Calculations on TiHf₃Se₈ in C2/m, no. 12 with PBE+D3(BJ) yield a density of states within about 0.4 eV of the Fermi level of 0.192 states/eV per atom.

With optB88-vdW, we obtain for a tantalum substitutional on tungsten in Mo₂WZrSi₄ in Pmm2, no. 25 (on 1 of 4 sublattice sites) a density of states within about 0.4 eV of the Fermi level of 0.526 states/eV per atom.

With PET-OMat-S (machine-learned potential), we obtain for a (11-20)-oriented NbTaC₂ surface in P-6m2, no. 187 (film 3.7 angstroms in thickness) a surface energy of 1.9 J/m².

With PBE, we obtain for a (1 1 1)-oriented fcc elemental tin surface (film 13.7 angstroms in thickness) a density of states within about 0.2 eV of the Fermi level of 0.530 states/eV per atom.

With PBEsol, we obtain for CoPtSi₄ in R-3m, no. 166 an energy of formation of -0.5 eV per atom.

With PBEsol, we obtain for a nitrogen substitutional on oxygen (site 1 of 4) in V₂NbTaO₁₀ in P4, no. 75 (with 10% nitrogen) a lattice constant a of 6.822 Å, a lattice constant c of 3.987 Å, a mean distance from the doped site to its nearest neighbour of 1.758 Å and a change in volume per atom of 0.606 %.

Calculations on O substituting for N (site 2 of 2) in Ti4CN3 in Pmmm (16.7% O) with PBEsol yield a lattice constant a of 2.988 Å, a lattice constant b of 4.232 Å, a lattice constant c of 6.005 Å, a mean distance from the doped site to its 6 nearest neighbours of 2.195 Å and a change in volume per atom of 0.595 %.

Calculations on a (1 0 0)-oriented theta-aluminium oxide surface (film 22.9 angstroms in thickness) with PBE+D3(BJ) yield an ionization potential of 7.0 eV.

Calculations on Al substituting for Si (site 2 of 2) in Pd2Si in P31m (1 in 9) with PET-OMAD-S (machine-learned potential) yield a substitution energy of 0.1 eV.

Calculations on Ga4TeSe3 in Cm with LDA yield a hole mass (harmonic mean over directions) of 0.194 m_e.

Calculations on a neutral vacant boron site in Be₂RbBO₃F₂ in R32, no. 155 (relative to the pure elements, supercell of 36 atoms) with PBE yield a defect formation energy of 11.4 eV.

With PBE, we obtain for the neutral nitrogen interstitial in Al₉Co₂Eu in P6/mmm, no. 191 (relative to the pure elements, supercell of 24 atoms) a defect formation energy of -0.8 eV.